DFT results

hfac* → CF$_{3}$C(O)CC(CF$_{3}$)O* + H* on the Ir(100) surface, hfac: hexafluoroacetylacetonate by rev-vdW-DF2 => C-H bond length in the transition state (breaking bond) 1.36 Å, magnitude of the imaginary frequency at the transition state in the rigid-slab approximation 634 cm⁻¹, net Bader charge of the adsorbate at the transition state -1.11 e, ZPVE correction to the forward barrier height -0.16 eV
reaction Rh(hfac)(CO)2* → Rh(CF3C(O)CC(CF3)O)(CO)2* + H* on Rh(111) precovered with 7.6 H per nm², 1.57 nm² cell, hfac: hexafluoroacetylacetonate by rev-vdW-DF2 => C-H bond length in the transition state (breaking bond) 1.60 Å, magnitude of the imaginary frequency at the transition state in the rigid-slab approximation 849 cm⁻¹, net Bader charge of the adsorbate at the transition state -0.87 e, ZPVE correction to the forward barrier height -0.17 eV
reaction MoH2(EtCp)2* → MoH2(cyclo[C(CH2CH2)CHCHCHCH])(EtCp)* + H* on Mo(110) precovered with 9.1 O per nm², surface cell area 1.75 nm² by rev-vdW-DF2 => C-H bond length in the transition state (breaking bond) 1.53 Å, magnitude of the imaginary frequency at the transition state in the rigid-slab approximation 1032 cm⁻¹, net Bader charge of the adsorbate at the transition state -1.15 e, ZPVE correction to the forward barrier height -0.09 eV
CH$_{3}$CHCH$_{2}$* → CH$_{3}$CHCH* + H* on the Sc/Si-terminated ScSi(010) surface (lattice constants c < a < b) by rev-vdW-DF2 => C-H bond length in the transition state (breaking bond) 1.86 Å, magnitude of the imaginary frequency at the transition state in the rigid-slab approximation 698 cm⁻¹, net Bader charge of the adsorbate at the transition state -1.17 e, ZPVE correction to the forward barrier height -0.15 eV